First-principles data

## Fe₈CoCd₃O₁₆ (space group P-4m2, tetragonal)
r²SCAN+U results
mass per unit volume: 5.60 g/cc
energy relative to competing phases: 20 meV atom⁻¹

## Zr₄SiC₃ (space group P6₃/mmc, hexagonal)
r2SCAN meta-GGA results
mass per unit volume: 6.06 g/cc
energy relative to competing phases: 54 meV atom⁻¹
E_coh: 7.23 eV/atom
DOS(E_F): 0.24 per eV per atom

## Ba4In2O7 (space group P21/c)
r2SCAN meta-GGA results
mass per unit volume: 6.24 g/cc
energy relative to competing phases: 30 meV atom⁻¹
E_coh: 4.96 eV/atom

## LaAl (space group Cmcm)
r²SCAN+rVV10 results
mass per unit volume: 5.25 g/cc
energy relative to competing phases: -21 meV atom⁻¹
E_coh: 4.45 eV/atom
DOS(E_F): 0.35 per eV per atom
experimental value: density = 5.145 g/cm³ (X-ray density)

## Sn₆NiPr₂ (space group Cmmm, orthorhombic)
r2SCAN meta-GGA results
mass per unit volume: 7.51 g/cc
energy relative to competing phases: 9 meV atom⁻¹
DOS(E_F): 0.39 per eV per atom

## In₃TlS₅ (space group C2/m, monoclinic)
r²SCAN+rVV10 results
mass per unit volume: 5.52 g/cc
energy relative to competing phases: -7 meV atom⁻¹
E_coh: 3.61 eV/atom

## zinc-blende MgTe
r²SCAN+rVV10 results
mass per unit volume: 3.78 g/cc
energy relative to competing phases: -492 meV atom⁻¹
E_coh: 3.19 eV/atom
experimental value: MgTe (phase not stated): cohesive energy = 132 kcal/mol (four-coordinate structure); MgTe (wurtzite, P63mc): density = 3.86 g/cm³ (calculated density)

## ZnTi6N4 (space group P63/mmc)
r2SCAN meta-GGA results
mass per unit volume: 5.32 g/cc
energy relative to competing phases: 66 meV atom⁻¹
E_coh: 5.92 eV/atom
DOS(E_F): 0.59 per eV per atom

## lacunar spinel Mo₄GaSe₈
r2SCAN meta-GGA results
mass per unit volume: 6.69 g/cc
energy relative to competing phases: 15 meV atom⁻¹
E_coh: 4.21 eV/atom

## Ta₃Ba₂RbO₁₀ (space group P4/mmm, tetragonal)
r2SCAN meta-GGA results
mass per unit volume: 7.17 g/cc
energy relative to competing phases: 12 meV atom⁻¹
E_coh: 6.73 eV/atom

## InPd₂Th₂ (space group P4/mbm, tetragonal)
r2SCAN meta-GGA results
mass per unit volume: 10.94 g/cc
energy relative to competing phases: -52 meV atom⁻¹
E_coh: 5.34 eV/atom
DOS(E_F): 0.70 per eV per atom

## rock-salt BaO (space group Fm-3m, cubic)
r2SCAN meta-GGA results
mass per unit volume: 5.98 g/cc
energy relative to competing phases: -511 meV atom⁻¹
E_coh: 5.20 eV/atom
experimental value: density = 5.992 g/cm³ (rock salt, 298 K, X-ray density), cohesive energy = 983 kJ/mol, or 5.09 eV per atom (298 K, standard enthalpy of atomisation)

## VZn₂O₄ (space group Imma, orthorhombic)
r2SCAN meta-GGA results
mass per unit volume: 5.53 g/cc
energy relative to competing phases: 25 meV atom⁻¹
E_coh: 4.75 eV/atom
experimental value: VZn2O4 (Fd-3m): density = 5200 kg/m³

## Mg₃TeSe₂ (space group Cc, monoclinic)
r²SCAN+rVV10 results
mass per unit volume: 3.51 g/cc
energy relative to competing phases: 27 meV atom⁻¹
E_coh: 3.52 eV/atom

## HgCu₂GeSe₃S (space group Cm, monoclinic)
r2SCAN meta-GGA results
mass per unit volume: 6.22 g/cc
energy relative to competing phases: 11 meV atom⁻¹
E_coh: 3.15 eV/atom
DOS(E_F): 0.00 per eV per atom

## BaGa2SiSe6 (space group P1)
r2SCAN meta-GGA results
mass per unit volume: 4.80 g/cc
energy relative to competing phases: 2 meV atom⁻¹
E_coh: 3.81 eV/atom
experimental value: BaGa2SiSe6 (trigonal, R3): density = 4.984 g/cm³ (X-ray density)

## CoMoSi (space group Pnma, orthorhombic)
DFT (PBEsol) results
mass per unit volume: 8.26 g/cc
energy relative to competing phases: 21 meV atom⁻¹
DOS(E_F): 0.74 per eV per atom

## Al₃Ru₄B₂ (space group P4/mmm, tetragonal)
r2SCAN meta-GGA results
mass per unit volume: 7.99 g/cc
energy relative to competing phases: -50 meV atom⁻¹
E_coh: 6.01 eV/atom
DOS(E_F): 0.25 per eV per atom

## NiAg₂O₂ (space group C2/m, monoclinic)
r2SCAN meta-GGA results
mass per unit volume: 8.53 g/cc
energy relative to competing phases: 34 meV atom⁻¹
E_coh: 3.82 eV/atom
DOS(E_F): 0.32 per eV per atom

## In₃Ag (space group R-3m, rhombohedral)
r2SCAN meta-GGA results
mass per unit volume: 7.95 g/cc
energy relative to competing phases: 59 meV atom⁻¹
E_coh: 2.51 eV/atom
DOS(E_F): 0.34 per eV per atom

## SnGdTe (space group P4/nmm, tetragonal)
r2SCAN meta-GGA results
mass per unit volume: 7.74 g/cc
energy relative to competing phases: 30 meV atom⁻¹
E_coh: 4.28 eV/atom
DOS(E_F): 0.45 per eV per atom

## Ba₂TeF₂ (space group P-3m1, trigonal)
r2SCAN meta-GGA results
mass per unit volume: 5.04 g/cc
energy relative to competing phases: 85 meV atom⁻¹
E_coh: 4.90 eV/atom

## Fe5Ga2Si (space group P4/mmm)
r2SCAN meta-GGA results
mass per unit volume: 7.64 g/cc
energy relative to competing phases: 135 meV atom⁻¹
E_coh: 4.24 eV/atom
DOS(E_F): 0.68 per eV per atom

## GaInS₃ (space group P6₁, hexagonal)
r²SCAN+rVV10 results
mass per unit volume: 3.99 g/cc
energy relative to competing phases: 6 meV atom⁻¹
E_coh: 3.76 eV/atom